Computed values

compound & symmetry & case & functional & remark & result \\
\hline
CdZnGa$_4$O$_8$ & C2/m & - & HSE06@PBE & - & calculated band gap 2.33 eV \\
CdMnSe$_2$(11$\bar{2}$0) & R3m & d$_{slab}$ = 4.3 Å & GGA-PBE & - & net moment 1.25 μB per atom \\
SnS$_2$(001) & Fd$\bar{3}$m & d$_{slab}$ = 13.2 Å & GGA-PBE & - & surface energy 0.30 J/m² \\
TiMo & Cmmm & - & r²SCAN+SOC & - & energy of formation -0.07 eV per atom \\
In$_2$SnPb & I$\bar{4}$2d & - & optB88-vdW & - & density of states within about 0.4 eV of the Fermi level 0.547 states/eV per atom \\
Mg$_5$Cd & C2/m & - & GGA-PBE & - & lattice constant a 5.484 Å; lattice constant b 9.509 Å; lattice constant c 10.26 Å; density 2.904 g/cm³; mean distance to the nearest neighbour 3.113 Å; β of the conventional cell 90.55 ° \\
Au$_2$SO$_4$ & Fddd & - & HSE06 & - & calculated band gap 2.29 eV \\
ThTe$_3$ & P2$_1$/m & 2D form, layer count 2 & r²SCAN+rVV10 & - & electron affinity 4.95 eV \\
ReFeAs & P$\bar{6}$2m & Ge$_{As}$ (3-fold site), 1-in-9 replacement & GGA-PBE & - & substitution energy -0.02 eV \\
Si$_2$GeO$_6$ & C222 & - & GGA-PBEsol & doubtful: it includes the strain energy of another functional's geometry & energy of mixing from SiO2 and GeO2 in the P6222 structure 3.174 meV/atom \\
BiSbSe$_3$ & - & 2D form & GGA-PBEsol & - & ionization potential 5.63 eV \\
BaCu(10$\bar{1}$0) & P6$_3$/mmc & d$_{slab}$ = 3.9 Å & r²SCAN & doubtful & density of states within about 0.2 eV of the Fermi level 0.805 states/eV per atom \\
portlandite CaH$_2$O$_2$ & - & 2D form, layer count 3 & revPBE+D3(BJ) & - & ionization potential 4.71 eV \\
Mg2Zn2S3Se & P3m1 & (11-20) surface, 7.9 Å film & r²SCANh & - & calculated smallest direct gap 3.766 eV \\
SnP & I4mm & (100) surface, 5.7 Å film & RPBE & - & work function 4.65 eV \\
Li2Mg3As2S & P4/mmm & - & r²SCAN & - & density of states within about 0.4 eV of the Fermi level 0.155 states/eV per atom \\